First-principles data

a-BN (sp²), reaction B-N + NH3 → B-NH2 + H-N of one molecule with one B-N bond, one scissile bond of 1.51 Å chosen for a low-energy transition state and product, 3 N around the attacked B, 3 B around the leaving N at 105° and 135° to the scissile bond by transition-state theory on r2SCAN+rVV10 (remark: not checked against measurements; the glass is a bond-switching model; may be several orders of magnitude too high; the highest of 2 saddles; the molecule is no longer intact at the start; no tunnelling or back reaction) => base-10 logarithm of the unimolecular rate constant in s⁻¹ for reaction of the pre-reactive complex at 25 °C 4.2
amorphous Al2SiO5, reaction Al-O + H2O → Al-OH + H-O of one molecule with one Al-O bond, at one 1.8 Å bond picked as typical, with the attacked Al bonded to 4 O, and the leaving O to 3 Al at angles of 123° and 127° to the bond by transition-state theory on r2SCAN+rVV10 (remark: not checked against measurements; a learned potential made the glass; other bonds change too; the search is unsure in glasses with a metal; the attacked bond doesn't fully break; no tunnelling or back reaction) => base-10 logarithm of the unimolecular rate constant in s⁻¹ for reaction of the pre-reactive complex at 400 °C 6.5, log10(r/s⁻¹) for the per-bond rate r at 400 °C and an equilibrium gas pressure of 1 bar -8.2, base-10 logarithm of the unimolecular rate constant in s⁻¹ for reaction of the pre-reactive complex at 900 °C 9.5, log10(r/s⁻¹) for the per-bond rate r at 900 °C and an equilibrium gas pressure of 1 bar -2.8
fluorosilicate glass (SiOF) with 7% F (modelled as Si36F8O68), reaction Si-O + HCl → Si-Cl + H-O of one molecule with one Si-O bond, at one 1.6 Å bond picked as typical, with the attacked Si bonded to 3 O and 1 F, and the leaving O to 2 Si at an angle of 136° to the bond by transition-state theory on r2SCAN+rVV10 (remark: not checked against measurements; the glass is a bond-switching model; may be several orders of magnitude too high; the highest of 2 saddles; no tunnelling or back reaction) => base-10 logarithm of the unimolecular rate constant in s⁻¹ for reaction of the pre-reactive complex at 25 °C -0.7, log10(r/s⁻¹) for the per-bond rate r at 25 °C and an equilibrium gas pressure of 1 bar -23.2
H out-diffusion at the Pd(100) surface, 1.6 H/nm², subsurface (≤ 2.15 Å deep) → surface, most stable site of each, w/o tunneling by r2SCAN+rVV10 + harmonic transition-state theory on rescaled rev-vdW-DF2 geometries and vibrations => base-10 logarithm of the rate constant in s⁻¹ at 200 °C 12.9, base-10 logarithm of the rate constant in s⁻¹ at 300 °C 12.9, base-10 logarithm of the rate constant in s⁻¹ at 400 °C 13.0